{"formula": "VFe2Be", "sg": "Fm-3m", "case": "on the lattice of VFe2Al", "xc": "GGA-PBE", "D(E) averaged from about 0.2 eV below to about 0.2 eV above EF [states/eV per atom]": 0.806, "average vF [10⁵ m/s]": 2.129, "spin polarization near the Fermi level [%]": -82.85, "maximum spin magnetic moment on a single atom [Bohr magnetons]": 0.708}
{"formula": "Cd7ZnS4Te4", "sg": "R3m, rhombohedral", "case": "+1% uniaxial strain along [0001]", "xc": "GGA-PBE", "energy difference ΔE with respect to the unstrained lattice [meV atom⁻¹]": 0.575, "uniaxial stress (+ tensile, − compressive) [GPa]": 0.615}
{"formula": "TiSiC2", "sg": "P63mc, hexagonal", "case": "+1.6% biaxial strain in the (11-20) plane", "xc": "WC", "harmonic average of the effective mass of holes over crystal directions [m₀]": 1.476}
{"formula": "SnSi5", "sg": "Imm2, orthorhombic", "case": "at 0.5 GPa", "xc": "optB86b-vdW", "harmonic average of the effective mass of holes over crystal directions [m₀]": 0.192}
{"formula": "GeSi3", "sg": "P3m1", "case": "-1% biaxial strain in the (10-10) plane", "xc": "DFT-LDA", "energy difference ΔE with respect to the unstrained lattice [meV atom⁻¹]": 2.930, "average in-plane normal stress (+ tensile, − compressive) [GPa]": -2.231}
{"formula": "Li2ScSbS4", "sg": "C2/m, monoclinic", "xc": "DFT-LDA", "harmonic average of the effective mass of holes over crystal directions [m₀]": 0.564}
{"formula": "CdHgAsI", "sg": "R3m, rhombohedral", "case": "+1.5% biaxial strain in the (11-20) plane", "xc": "PBE+D3(BJ)", "computed band gap [eV]": 0.0}
{"formula": "TiRuO4", "sg": "P-421m, tetragonal", "case": "-1% biaxial strain in the (100) plane", "xc": "DFT-LDA", "cell volume per atom [Å³/atom]": 10}